DFT (r2SCAN) gives Re at the Cu Σ3 (112)[11̄0] symmetric tilt GB (fcc) (solute swapped for a Cu atom 2.0 Å from the plane of the boundary, one per 0.63 nm² of boundary area) (remark: this method missed its lab check) an E_seg relative to a substitutional site in bulk Cu (negative if bound) of 0.03 eV.
DFT (r2SCAN) gives Mn at the Cu/rock-salt TaN coincidence interface (Cu(111) ∥ TaN(111), Ta-terminated) (solute substitution for Cu at a distance of 1.1 Å from the interface plane, one solute per 0.72 nm², 13:9 surface-cell coincidence, 13.9° rotation, strain on TaN -2.3% and -2.3%) (remark: not checked against measurements; an idealized interface, with no sites tried inside the TaN; the partner has distorted) an E_seg relative to a substitutional site in bulk Cu (negative if bound) of -0.08 eV.